First-principles data

At the HSE06 level, Zn4SeTe2S (space group Cm, monoclinic) (remark: doubtful: it includes the strain energy of another functional's geometry) shows an energy of mixing from Zn4SeTe3 and Zn4SeS3 in the Cm structure of 33.16 meV/atom.